| crystal | case | theory | remark | result |
|---|---|---|---|---|
| In-Ga-O in the amorphous phase (In:Ga at. ratio 1:1) | Ga atom (bonded to 5 O at 1.88 to 2.16 Å), pristine structure from quench run 2 | r²SCAN | such values missed their lab check; a learned potential made the glass | gallium-71 quadrupolar coupling C_Q -9.8 MHz; asymmetry parameter of the nuclear quadrupole interaction 0.48 |
| a-InGaZnO4 (low density, 5.53 g/cc) | Ga atom (bonded to 6 O; to 5 O without the defect; 2.49 Å from the defect) at interstitial H (charge -1; as a hydroxyl; nearest metals Ga at 2.4 Å, Ga at 2.5 Å, Zn at 2.5 Å, Zn at 2.7 Å and In at 2.9 Å) | HSE06 on r²SCAN geometries | such values missed their lab check; a learned potential made the glass; metals trap two of the electrons, and in HSE06 such forms are almost never as stable as charge +1; includes a lasting rearrangement of the glass | gallium-71 quadrupolar coupling C_Q 18.0 MHz |
| a-InGaZnO (In:Ga:Zn = 2:2:1) | Ga atom (bonded to 5 O; 3.88 Å from the defect) at interstitial H (charge -1; as H on metal; nearest metals Zn at 1.8 Å, In at 1.8 Å, Ga at 2.5 Å, Ga at 3.1 Å and In at 3.2 Å) | r²SCAN | such values missed their lab check; a learned potential made the glass; usually not the lowest form at this charge | gallium-71 quadrupolar coupling C_Q 16.0 MHz; asymmetry parameter of the nuclear quadrupole interaction 0.64 |
| In-Ga-O in the amorphous phase (In:Ga at. ratio 2:1) | Ga atom (bonded to 5 O at 1.84 to 2.00 Å), pristine structure from quench run 2 | HSE06 on r²SCAN geometries | such values missed their lab check; a learned potential made the glass | gallium-71 quadrupolar coupling C_Q 10.2 MHz |
| amorphous Ga-Zn oxide (Ga:Zn = 2:1) | Ga atom (bonded to 5 O; 3.57 Å from the defect) at interstitial H (charge -1; as a hydroxyl; nearest metals Ga at 2.5 Å, Ga at 2.5 Å, Zn at 2.9 Å, Ga at 3.0 Å and Ga at 3.2 Å) | r²SCAN | such values missed their lab check; a learned potential made the glass; metals trap two of the electrons, and in HSE06 such forms are almost never as stable as charge +1; includes a lasting rearrangement of the glass | gallium-71 quadrupolar coupling C_Q 15.8 MHz; asymmetry parameter of the nuclear quadrupole interaction 0.53 |
| a-InGaZnO (In:Ga:Zn = 1:3:6) | Ga atom (bonded to 5 O; 2.33 Å from the defect) at interstitial H (charge +1; as a hydroxyl; nearest metals Ga at 2.3 Å, Zn at 2.5 Å, In at 2.6 Å, In at 2.9 Å and Ga at 2.9 Å) | r²SCAN | such values missed their lab check; a learned potential made the glass | gallium-71 quadrupolar coupling C_Q 14.6 MHz; asymmetry parameter of the nuclear quadrupole interaction 0.82 |
| a-InGaZnO (In:Ga:Zn = 2:3:1) | Ga atom (bonded to 4 O at 1.80 to 1.93 Å), pristine structure from quench run 2 | HSE06 on r²SCAN geometries | such values missed their lab check; a learned potential made the glass | gallium-71 quadrupolar coupling C_Q 24.3 MHz |
| amorphous In-Ga-Zn oxide (In:Ga:Zn = 3:1:2) | Ga atom (bonded to 4 O; 3.14 Å from the defect) at an O vacancy (charge 0; the missing O was bonded to 2 In and 1 Ga; nearest metals In at 1.5 Å, In at 1.6 Å, Ga at 2.9 Å, Ga at 3.1 Å and In at 3.4 Å) | r²SCAN | such values missed their lab check; a learned potential made the glass; it may ionize in a larger cell; includes a lasting rearrangement of the glass | gallium-71 quadrupolar coupling C_Q 10.6 MHz; asymmetry parameter of the nuclear quadrupole interaction 0.70 |
| a-InGaZnO (In:Ga:Zn = 4:2:3) | Ga atom (bonded to 5 O at 1.85 to 2.23 Å), pristine structure from quench run 6 | HSE06 on r²SCAN geometries | such values missed their lab check; a learned potential made the glass; the sign means little, as η is near 1 | gallium-71 quadrupolar coupling C_Q 10.6 MHz |
| a-InGaZnO (In:Ga:Zn = 3:1:1) | Ga atom (bonded to 4 O; 3.11 Å from the defect) at an O vacancy (charge +2; the missing O was bonded to 2 In and 2 Zn; nearest metals Zn at 2.2 Å, Zn at 2.7 Å, In at 2.9 Å, Ga at 3.1 Å and Ga at 3.1 Å) | HSE06 on r²SCAN geometries | such values missed their lab check; a learned potential made the glass; the sign means little, as η is near 1 | gallium-71 quadrupolar coupling C_Q 16.3 MHz |
| a-InGaZnO (In:Ga:Zn = 1:3:2) | Ga atom (bonded to 4 O at 1.82 to 1.99 Å), pristine structure from quench run 5 | LAK on r²SCAN geometries | such values missed their lab check; a learned potential made the glass | gallium-71 quadrupolar coupling C_Q 25.5 MHz |
| In-Ga-O in the amorphous phase (In:Ga at. ratio 1:5) | Ga atom (bonded to 5 O at 1.88 to 2.18 Å), pristine structure from quench run 2 | LAK on r²SCAN geometries | such values missed their lab check; a learned potential made the glass | gallium-71 quadrupolar coupling C_Q -8.2 MHz |
| amorphous In-Ga-Zn oxide (In:Ga:Zn = 1:4:1) | Ga atom (bonded to 6 O; to 5 O without the defect; 3.87 Å from the defect) at an O vacancy holding one H (charge -1; as H on metal; the missing O was bonded to 1 In and 2 Ga; nearest metals Ga at 1.7 Å, In at 1.8 Å, Ga at 2.3 Å, Ga at 3.2 Å and Ga at 3.3 Å) | r²SCAN | such values missed their lab check; a learned potential made the glass; metals trap two of the electrons, and in HSE06 such forms are almost never as stable as charge +1; the sign means little, as η is near 1 | gallium-71 quadrupolar coupling C_Q -12.9 MHz; asymmetry parameter of the nuclear quadrupole interaction 0.93 |
| a-InGaZnO (In:Ga:Zn = 4:1:1) | Ga atom (bonded to 5 O; 3.86 Å from the defect) at interstitial H (charge +1; as a hydroxyl; nearest metals Zn at 2.5 Å, In at 2.6 Å, Ga at 2.6 Å, In at 2.7 Å and In at 3.0 Å) | HSE06 on r²SCAN geometries | such values missed their lab check; a learned potential made the glass | gallium-71 quadrupolar coupling C_Q 15.5 MHz |
| Ga2O3 (amorphous) | Ga atom (bonded to 5 O at 1.90 to 2.11 Å), pristine structure from quench run 4 | HSE06 on r²SCAN geometries | such values missed their lab check; a learned potential made the glass; the sign means little, as η is near 1 | gallium-71 quadrupolar coupling C_Q -20.0 MHz |
| Ga-Zn-O in the amorphous phase (Ga:Zn at. ratio 5:1) | Ga atom (bonded to 4 O; 2.66 Å from the defect) at interstitial H (charge -1; as a hydroxyl; nearest metals Ga at 2.3 Å, Zn at 2.4 Å, Ga at 2.5 Å, Ga at 2.6 Å and Ga at 2.7 Å) | r²SCAN | such values missed their lab check; a learned potential made the glass; metals trap two of the electrons, and in HSE06 such forms are almost never as stable as charge +1; includes a lasting rearrangement of the glass; the sign means little, as η is near 1 | gallium-71 quadrupolar coupling C_Q 9.3 MHz; asymmetry parameter of the nuclear quadrupole interaction 0.94 |
| a-InGaZnO (In:Ga:Zn = 1:2:1) | Ga atom (bonded to 4 O and 1 H; to 5 O without the defect; 1.86 Å from the defect) at interstitial H (charge -1; as H on metal; nearest metals Zn at 1.7 Å, Ga at 1.9 Å, Zn at 2.6 Å, Ga at 2.9 Å and In at 3.0 Å) | HSE06 on r²SCAN geometries | such values missed their lab check; a learned potential made the glass; usually not the lowest form at this charge; includes a lasting rearrangement of the glass | gallium-71 quadrupolar coupling C_Q 20.4 MHz |
| a-InGaZnO (In:Ga:Zn = 1:1:2) | Ga atom (bonded to 4 O; 3.97 Å from the defect) at interstitial H (charge +1; as a hydroxyl; nearest metals Ga at 2.4 Å, Zn at 2.5 Å, Ga at 3.2 Å, In at 3.3 Å and In at 3.6 Å) | LAK on r²SCAN geometries | such values missed their lab check; a learned potential made the glass | gallium-71 quadrupolar coupling C_Q 6.4 MHz |
| amorphous In-Ga oxide (In:Ga = 3:1) | Ga atom (bonded to 4 O; 3.22 Å from the defect) at interstitial H (charge -1; as H on metal; nearest metals In at 1.7 Å, Ga at 2.3 Å, In at 3.0 Å, Ga at 3.2 Å and Ga at 3.2 Å) | LAK on r²SCAN geometries | such values missed their lab check; a learned potential made the glass; the structure isn't a minimum in HSE06; usually not the lowest form at this charge; includes a lasting rearrangement of the glass | gallium-71 quadrupolar coupling C_Q 26.9 MHz |
| a-InGaZnO (In:Ga:Zn = 3:2:1) | Ga atom (bonded to 5 O at 1.81 to 2.01 Å), pristine structure from quench run 1 | r²SCAN | such values missed their lab check; a learned potential made the glass; the sign means little, as η is near 1 | gallium-71 quadrupolar coupling C_Q 22.8 MHz; asymmetry parameter of the nuclear quadrupole interaction 0.93 |
| amorphous Ga-Zn oxide (Ga:Zn = 1:1) | Ga atom (bonded to 4 O; 3.71 Å from the defect) at an O vacancy holding two H (charge +2; as one H on metal and a hydroxyl; the missing O was bonded to 2 Ga and 2 Zn; nearest metals Ga at 1.8 Å, Zn at 2.6 Å, Zn at 2.9 Å, Ga at 3.0 Å and Zn at 3.1 Å) | r²SCAN | such values missed their lab check; a learned potential made the glass; the sign means little, as η is near 1 | gallium-71 quadrupolar coupling C_Q 11.7 MHz; asymmetry parameter of the nuclear quadrupole interaction 0.94 |